{"formula": "the reaction RuHCl3* → RuCl3* + H* on Ru(0001)", "xc": "r2SCAN+rVV10//rev-vdW-DF2", "remark": "this method puts whole depositions too far uphill", "reaction energy (each species adsorbed separately) [eV]": 0.30}